Formula & Space group & System & Theory & Frequency of the lowest Γ-point optical mode (negative values denote imaginary frequencies) [cm^-1] \\
\hline
tetragonal HfO$_{2}$ & - & +2% isotropic strain within the (001) plane & DFT (PBE) & -62.53 \\
tetragonal ordered Sc$_{0.5}$Ga$_{0.5}$N & P-4m2, no. 115 & - & DFT (LDA) & 193.2 \\